Calculated properties

Q: What does GFN1-xTB (tight binding) give for GeSi7 in Cm (+1.6% biaxial strain in the (010) plane)?
A: The computed band gap is 0.3 eV.

Task: estimate the PBEsol result for TaNbCo3Al3 in P4mm.
Answer: density of states within about 0.2 eV of the Fermi level 0.881 states/eV per atom